First-principles data

| formula | symmetry | case | theory | result |
|---|---|---|---|---|
| trigonal PdNi3Au3In3 | P3m1 | neutral Au-site vacancy (VAu) (next to 3 Au, 3 In and 5 Ni), 30-atom host supercell | optB88-vdW | DOS within ~0.4 eV of EF 0.599 states/eV per atom |
| tetragonal ordered La4As2.5P0.5 | I-4 | Zr-on-La substitution (ZrLa) (9-fold site), substitution level 1/16 | r2SCAN | DOS within ~0.4 eV of EF 0.799 states/eV per atom |
| HfTiTe4 | P2/m | Ta substituting for Hf, 1 in 4 | r2SCAN+D3(BJ) | DOS within ~0.4 eV of EF 0.453 states/eV per atom |
| Au2AgInSb | P3m1 | - | AM05 | DOS within ~0.4 eV of EF 0.387 states/eV per atom |
| monoclinic AuSb3Se3 | P2_1/m | Sn-on-Sb substitution (SnSb) (next to 2 Au and 3 Se), substitution level 1/12 | HSE06 | DOS within ~0.4 eV of EF 0.269 states/eV per atom |
| orthorhombic Pt3Ni3Ge2Si4 | Pmm2 | Ga-on-Si substitution (GaSi) (site 3 of 4), substitution level 1/16 | BEEF-vdW | DOS within ~0.4 eV of EF 0.275 states/eV per atom |
| trigonal Pt5NiAl9 | P3m1 | neutral Al-site vacancy (VAl) (site 8 of 9), 45-atom host supercell | HSE12 | DOS within ~0.4 eV of EF 0.198 states/eV per atom |
| tetragonal Hf2Ta3Nb2C7 | I4mm | - | BLYP | DOS within ~0.4 eV of EF 0.310 states/eV per atom |
| cubic Ba3Co4Ge4 | I-43m | neutral Co self-interstitial (Co_i), 33-atom host supercell | AM05 | DOS within ~0.4 eV of EF 0.835 states/eV per atom |
| monoclinic Sr2CaAg2Al7 | C2/m | neutral Sr self-interstitial (Sr_i), 36-atom host supercell | PBEsol+D3(BJ) | DOS within ~0.4 eV of EF 0.399 states/eV per atom |
| orthorhombic MnAl6 | - | Pt-on-Mn substitution (PtMn), substitution level 1/6 | TPSS | DOS within ~0.4 eV of EF 0.312 states/eV per atom |
| monoclinic ordered TiNbSi1.25Ge0.75 | Pm | Sb-on-Si substitution (SbSi) (site 3 of 5), substitution level 1/10 | PBEsol | DOS within ~0.4 eV of EF 0.560 states/eV per atom |
| tetragonal CuAuIn4 | I422 | - | PBEsol | DOS within ~0.4 eV of EF 0.345 states/eV per atom |
| tetragonal Sc2FeRh5B2 | P4/mbm | Zr-on-Sc substitution (ZrSc), substitution level 1/8 | r2SCAN | DOS within ~0.4 eV of EF 0.364 states/eV per atom; spin polarization near the Fermi level -19.63 %; total spin magnetic moment of the cell 18.48 Bohr magnetons; max. atomic spin moment ms 3.496 Bohr magnetons |
| tetragonal Ti5Te4 | I4/m | - | r2SCAN | DOS within ~0.4 eV of EF 0.853 states/eV per atom |
| tetragonal CaYPd6 | P4/mmm | neutral Y-on-Pd antisite defect (YPd) (next to 4 Ca and 8 Pd), 32-atom host supercell | r2SCAN | DOS within ~0.4 eV of EF 0.389 states/eV per atom |